formula & symmetry & method & computed bandgap energy [eV] \\
\hline
As3 Ga2 In1 & Cmc2₁, #36 & HSE06@PBE & 0.87 \\